GeNa2Pt2 [Immm]; DFT (r2SCAN); magnetic moment per atom 0.00 μB per atom
BePd4S5 [I-4m2], temperature: 300; Boltzmann equation in PET-MAD, on a structure that the potential relaxed and DFT didn't; relative weight of the Wigner coherence term in κ_lat at 300 K (BTE with an ML interatomic potential) 0.00 %; four-phonon scattering fraction for heat-carrying phonons at 300 K (BTE, MLIP) 7.0 %; cutoff MFP giving half of the total lattice thermal conductivity at 300 K by the BTE with a machine-learned force field 108.2 nm; aa component of the lattice thermal conductivity tensor at 300 K (phonon Boltzmann equation, ML interatomic potential) 36.71 W/m·K; BTE-calculated LTC along the b axis at 300 K using a machine-learning force field (MLFF) 36.71 W/m·K; c-axis κ_lat at 300 K from Boltzmann transport with a machine-learned force field 12.48 W/m·K